Simulation summary

Task: estimate the HSE06 on r2SCAN geometries result for a Zn atom (bonded to 4 O; 3.69 Å from the defect) at an O vacancy (charge 0; the missing O was bonded to 2 Ga and 1 Zn; nearest metals Ga at 1.5 Å, Ga at 1.5 Å, Zn at 2.1 Å, Zn at 3.0 Å and Zn at 3.4 Å) in amorphous oxide of Ga and Zn in the atomic ratio 1:5 (remark: such values missed their lab check; a learned potential made the glass).
Answer: ⁶⁷Zn quadrupole coupling C_Q (eQV_zz/h) 26.5 MHz